* Al(C2H5)3 adsorbed on Al-terminated Al3Ta(110) precovered with 7.2 CH3 per nm², 1.4 nm² cell: rev-vdW-DF2 (remark: it may split as it lands; the layer has a lower arrangement that the search missed) longest Al-C bond length within the adsorbate 2.00 Å, longest C-C bond length within the adsorbate 1.54 Å
* Al(CH3)3 on Al/Sc-terminated Al3Sc(111) in the presence of preadsorbed CH3 (8.6 × 10¹⁴ cm⁻²), in-plane cell area 1.16 nm²: rev-vdW-DF2 longest Al-C bond length within the adsorbate 1.98 Å